Ba2SrSi6N2O12 in P3 by WC (remark: doubtful: it includes the strain energy of another functional's geometry) -> formation energy from the elements -2.8 eV/atom
Bi4Sb2Te4S5, two-dimensional structure by rev-vdW-DF2 -> ionisation energy 5.6 eV
HfZr3Pt4Ge4 in P-43m by PBEsol -> bulk modulus B0 160 GPa
ordered In0.5Ga0.5Se in R3m, two-dimensional structure, 2-layer-thick film by PBE+D3 (remark: doubtful) -> ionisation energy 5.4 eV
MoSi2-type Hf2Cu (100), 4.7 Å slab by r²SCAN -> density of states within about 0.2 eV of the Fermi energy 1.339 states/eV per atom
YCl (yttrium monochloride) in R-3m, two-dimensional structure, 2-layer-thick film by PBE+D3(BJ) -> cleaving energy 0.2 J m⁻²
NaBiO2 in I4_1/amd by MACE-MPA-0 (machine-learned potential) -> formation energy from the elements -1.5 eV/atom
TaNbAsP in Imm2, neutral As-on-P antisite, 36-atom cell by PBEsol -> density of states within about 0.4 eV of the Fermi energy 0.230 states/eV per atom
MgZnSn2O6 in R3, neutral O vacancy (site 1 of 2), 40-atom cell by HSE06 -> calculated width of the largest electronic gap close to EF 2.638 eV, calculated highest occupied to lowest unoccupied eigenvalue gap 2.638 eV
Fe2CoNi in P4/mmm, (110) surface, 8.1 Å film by PBE -> density of states within about 0.2 eV of the Fermi energy 0.738 states/eV per atom, near-EF spin polarization -66.92 %, largest local magnetic moment (spin contribution) 2.974 μ_B
body-centered cubic lithium, substitutional silver (Ag_Li), sublattice concentration 1/54 by PET-OMat-S (machine-learned potential) -> substitutional energy -0.6 eV
FeNiB2 (010) in Amm2, 7.3 Å slab by PBE -> workfunction 4.7 eV
V13Ni3 in P4/mmm, neutral missing nickel atom (Va_Ni) (site 1 of 3), 32-site supercell by PBEsol -> density of states within about 0.4 eV of the Fermi energy 1.183 states/eV per atom
Ge3N4 (germanium nitride) in I-43d, germanium-site antimony (Sb_Ge), sublattice concentration 1/12 by PBE -> substitutional energy 3.0 eV
SnGe5 in P3m1 by PBE -> a 4.186 Å, c lattice constant 10.26 Å
HfSnS3Se in P3m1 by r2SCAN+D3(BJ) -> a 3.673 Å, c lattice constant 11.94 Å